Calculated properties

crystal & symmetry & functional & result \\
\hline
Tl2SrZnF6 & C2/m & r2SCAN & average volume per atom 16.8 Å³/atom \\
Y2Si & Cmcm & r2SCAN & optical reflectivity R at 450 nm 48 %; optical reflectivity R at 550 nm 55 %; optical reflectivity R at 633 nm 48 %; optical reflectivity R at 650 nm 46 % \\
V2CaO5 & Pmmn, #59 & r2SCAN+U & single-crystal elastic constant C44 39.8 GPa; single-crystal elastic constant C55 47.1 GPa; single-crystal elastic constant C66 90.2 GPa \\
Co2PrAs2 & I4/mmm, #139 & r2SCAN & nearest-neighbour bond length d(Co–As) 2.33 Å; nearest-neighbour bond length d(Pr–As) 3.19 Å \\